Si5Ge2Sn3 (R3m), -3% biaxial strain in the (0001) plane | DFT (PBEsol) | lattice constant a 3.957 Å | lattice constant c 51.92 Å | density 4.540 g/cm³ | mean distance to the nearest neighbour 2.443 Å | shortest distance from Si to its first shell of neighbours 2.353 Å | longest distance from Si to its first shell of neighbours 2.542 Å
Pb2HgSe3 (P-3m1) | DFT (PBE) | formation energy -0.4 eV per atom
KMn2As2 (I4/mmm) | DFT (PBE) (remark: not the ground state) | density of states within about 0.2 eV of the Fermi level 0.650 states/eV per atom | spin polarisation near the Fermi level -55.52 % | largest spin moment on one atom 1.959 μB
Al5InGa2P2As6 (Pm) | DFT (PBEsol) | hole mass (harmonic mean over directions) 0.302 m_e
Pb2ZrTiO6 (P4/mmm) | DFT (PBE) (remark: doubtful) | electron effective mass 0.28 electron masses
Cr3ReSi4 (R3) | DFT (PBEsol) | calculated band gap 0.0 eV
MnTiO3-I, +1.12% shear strain between [1-100] and [11-20] | DFT (PBE) | magnetic moment 0.0 μB per atom
WSTe (P6_3mc), P3m1 order with 40% unlike pairs | optB88-vdW | calculated band gap 0.5 eV